Computed values

When the etch step (*N)2SiF2 + H2O(g) → (*N)SiF2(OH) + *NH (H2O breaking the Si-N back bond; once the site has reacted with 1 HF) on β-Si3N4(10-10) slab capped with 4.5 NH2/nm² and 4.5 NH/nm² (simulation cell of 1.32 nm²) is calculated with r²SCAN+rVV10, the Si-O distance at the transition state (a bond that the reaction forms) is 1.83 Å, the N-H distance at the transition state (a bond that the reaction forms) is 1.35 Å, the oxygen–hydrogen separation in the transition state for the bond that breaks is 1.16 Å, the silicon–nitrogen separation in the transition state for the bond that breaks is 2.10 Å and the lower limit of the transition-state imaginary vibrational frequency is 895 cm-1.